InGa3AsPSb2 in Cm, (010) surface, 8.4 Å film / MACE-MPA-0 (machine-learned potential) / surface energy: 0.43 J/m2
orthorhombic ordered WGe<sub>0.5</sub>Si<sub>1.5</sub> in Amm2, #38, (010) surface, film 4.6 angstroms in thickness / PET-OMAD-S (machine-learned potential) / surface energy: 2.10 J/m2
orthorhombic IrNi<sub>2</sub>Cu in Pmmm, #47, (110) surface, film 4.2 angstroms in thickness / DFT (LDA) (remark: doubtful: it includes the strain energy of another functional's geometry) / surface energy: 2.79 J/m2
rhombohedral ordered CdS<sub>0.6</sub>Se<sub>0.2</sub>Te<sub>0.2</sub> in R3m, #160, (11-20) surface, film 6.4 angstroms in thickness / PBE+D3(BJ) (remark: doubtful: it includes the strain energy of another functional's geometry) / surface energy: 0.49 J/m2
rhombohedral GST124 in R-3m, #166, (10-11) surface, film 11.0 angstroms in thickness / DFT-PBE / surface energy: 0.27 J/m2
orthorhombic lithium metasilicate in Cmc2<sub>1</sub>, #36, (110) surface, film 13.7 angstroms in thickness / DFT-r2SCAN / surface energy: 1.70 J/m2
alpha-titanium, (11-20) surface, film 10.3 angstroms in thickness / DFT-PBE / surface energy: 1.89 J/m2 [measured: Ti (P63/mmc): mean surface energy = 1.7 J/m²]
orthorhombic ordered Zr<sub>0.5</sub>Ti<sub>0.5</sub>PtSi in Pmn2<sub>1</sub>, #31, (100) surface, film 5.8 angstroms in thickness / PET-OMat-S (machine-learned potential) / surface energy: 2.07 J/m2